First-principles data

Task: estimate the r²SCAN result for the (100) surface of Mg3Hf2TaN6 in C2/m (6.6 Å film).
Answer: WF 2.05 eV

Q: What does r²SCAN give for the Ni6Pt2Fe (001) surface in C2/m (14.4 Å thin film)?
A: The WF is 4.87 eV.

Q: What does mBEEF give for the AlPd2Ti2Sb (110) surface in I-42d (8.5 Å thin film)?
A: The WF is 4.19 eV.

Q: What does r²SCAN+D3(BJ)+SOC give for the Bi2RhCa (101) surface in P4/nmm (8.2 Å thin film)?
A: The WF is 3.99 eV.